Calculated properties

Q: What does optB88-vdW give for a Pb substitutional on Bi (PbBi) in HfZrBi (Pnma, orthorhombic) (substituted fraction x = 1/8) (remark: doubtful: it includes the strain energy of another functional's geometry)?
A: The substitution energy is 0.5 eV.

Task: estimate the DFT (PBEsol) result for a Hf substitutional on Ta (HfTa) in ScTaRuFe (F-43m, cubic) (substituted fraction x = 1/8).
Answer: substitution energy -0.4 eV

Task: estimate the SevenNet-0 (machine-learned potential) result for In substituting for Sn (4-fold site) in Ca2Pt4ZnSn3 (C222) (1 in 9) (remark: doubtful).
Answer: substitution energy 0.2 eV

Task: estimate the r2SCAN meta-GGA result for a C substitutional on N (CN) in epsilon-dititanium nitride (P4_2/mnm, tetragonal) (substituted fraction x = 1/8).
Answer: substitution energy 2.0 eV

Q: What does r2SCAN-L give for a Fe substitutional on Ru (FeRu) in KRuO3 (R-3m, rhombohedral) (substituted fraction x = 1/8) (remark: doubtful: it includes the strain energy of another functional's geometry)?
A: The substitution energy is -0.4 eV.

Task: estimate the HSE06 hybrid DFT result for a Lu substitutional on Pt (LuPt) (next to 6 Te) in mitrofanovite Pt3Te4 (substituted fraction x = 1/21) (remark: doubtful).
Answer: substitution energy -0.7 eV

Q: What does HSE06 hybrid DFT give for an As substitutional on Si (AsSi) (site 2 of 4) in ordered Sn0.2Si0.8 (C2/c, monoclinic) (substituted fraction x = 1/24) (remark: doubtful)?
A: The substitution energy is 0.4 eV.

Q: What does DFT (PBEsol) give for Pt substituting for Co (next to 7 Co, 6 Ge and 1 Ni) in Co5Ni2Ge4 (P3m1) (1 in 15)?
A: The substitution energy is -0.1 eV.

Q: What does r2SCAN meta-GGA give for a Rh substitutional on Nb (RhNb) in Nb3Se4 (P6_3/m, hexagonal) (substituted fraction x = 1/12)?
A: The substitution energy is 1.8 eV.

Task: estimate the rMS-RPBEl result for an As substitutional on Pd (AsPd) in pyrite-type palladium dinitride (substituted fraction x = 1/16) (remark: doubtful: it includes the strain energy of another functional's geometry).
Answer: substitution energy 1.4 eV

Q: What does DFT (PBEsol) give for a Zn substitutional on Ga (ZnGa) in TaMn2Ga (P4/mmm, tetragonal) (substituted fraction x = 1/8)?
A: The substitution energy is 0.7 eV.

Task: estimate the MACE-MPA-0 (machine-learned potential) result for Sn substituting for Al in Rh6Al2B (Fm-3m) (1 in 8).
Answer: substitution energy 0.5 eV

Q: What does mBEEF give for O substituting for N in Ga7N3As4 (R3) (1 in 6) (remark: doubtful: it includes the strain energy of another functional's geometry)?
A: The substitution energy is -1.4 eV.

Task: estimate the r2SCAN meta-GGA result for a Pt substitutional on Cu (PtCu) in AuCuGa2O4 (P-6m2, hexagonal) (substituted fraction x = 1/4).
Answer: substitution energy 1.1 eV

Q: What does DFT (PBEsol) give for Te substituting for Mo (site 2 of 2) in Zn3Mo2O9 (P21/m) (1 in 4)?
A: The substitution energy is 5.0 eV.

Q: What does WC give for Ag substituting for Cu (site 1 of 3) in Ca3Cu4 (R-3) (1 in 16) (remark: doubtful: it includes the strain energy of another functional's geometry)?
A: The substitution energy is -0.4 eV.

Q: What does PET-OMat-S (machine-learned potential) give for a Mn substitutional on Cr (Mn_Cr) in VCr4Al (F-43m, cubic) (substituted fraction x = 1/16)?
A: The substitution energy is -0.2 eV.

Q: What does MS-B86bl give for a Sr substitutional on Rb (SrRb) in Rb2PtH6 (Fm-3m, cubic) (substituted fraction x = 1/16) (remark: doubtful: it includes the strain energy of another functional's geometry)?
A: The substitution energy is 0.7 eV.

Q: What does HSE06 hybrid DFT give for Hf substituting for Zr (site 3 of 3) in Zr5Ru (P4/mmm) (1 in 20)?
A: The substitution energy is 0.1 eV.

Task: estimate the mBEEF result for a Cl substitutional on S (ClS) in ZrS (zirconium monosulfide) (P4/nmm, tetragonal) (substituted fraction x = 1/16) (remark: doubtful: it includes the strain energy of another functional's geometry).
Answer: substitution energy 1.4 eV

Q: What does SOGGA give for a Pd substitutional on Pb (PdPb) in rock-salt lead monoselenide (Fm-3m, cubic) (substituted fraction x = 1/16) (remark: doubtful: it includes the strain energy of another functional's geometry)?
A: The substitution energy is 2.1 eV.

Task: estimate the r2SCAN+D3(BJ) result for Al substituting for Si (next to 2 Hf, 2 Mo and 2 Pt) in HfMoPt4Si6 (Pm) (1 in 12) (remark: doubtful: it includes the strain energy of another functional's geometry).
Answer: substitution energy 0.6 eV

Q: What does r2SCAN meta-GGA give for a substitutional Ir atom (IrAu) in Au (gold) (Fm-3m, cubic) (substituted fraction x = 1/27) (remark: doubtful)?
A: The substitution energy is 1.2 eV.

Q: What does PET-MAD-S 1.6 (machine-learned potential) give for a B substitutional on C (BC) (next to 6 Ti) in Ti3TaC2As2 (P3m1, trigonal) (substituted fraction x = 1/8)?
A: The substitution energy is 0.8 eV.

Task: estimate the HSE06 hybrid DFT result for Co substituting for Pd in MnP-type PdSi (Pnma) (1 in 16).
Answer: substitution energy 0.8 eV

Q: What does DFT (PBEsol) give for Y substituting for V in zircon-type ScVO4 (I41/amd) (1 in 6)?
A: The substitution energy is 2.9 eV.

Q: What does HSE06 hybrid DFT give for a Bi substitutional on Nb (BiNb) (site 2 of 2) in Ca2Nb3O8 (C2/m, monoclinic) (substituted fraction x = 1/6) (remark: doubtful: it includes the strain energy of another functional's geometry)?
A: The substitution energy is 4.3 eV.

Q: What does optB88-vdW give for a Sb substitutional on Pt (SbPt) (next to 5 Se and 1 Te) in ordered PtSe1.5Te0.5 (C2/m, monoclinic) (substituted fraction x = 1/12) (remark: doubtful: it includes the strain energy of another functional's geometry)?
A: The substitution energy is 0.8 eV.

Task: estimate the DFT (PBEsol) result for a Zn substitutional on Al (ZnAl) (next to 12 Al) in NiAl7 (Fm-3m, cubic) (substituted fraction x = 1/28).
Answer: substitution energy 0.2 eV

Task: estimate the r2SCAN meta-GGA result for a Sb substitutional on Ge (SbGe) (site 2 of 4) in SnGe2Se2Te (P3m1, trigonal) (substituted fraction x = 1/12).
Answer: substitution energy 0.6 eV

Q: What does MACE-MPA-0 (machine-learned potential) give for P substituting for C (site 1 of 2) in C (R-3m) (1 in 64) (remark: doubtful: it includes the strain energy of another functional's geometry)?
A: The substitution energy is 2.7 eV.

Task: estimate the r2SCAN+rVV10 result for a Si substitutional on Al (SiAl) in Hf2PdAl3 (P6_3/mmc, hexagonal) (substituted fraction x = 1/18).
Answer: substitution energy -0.1 eV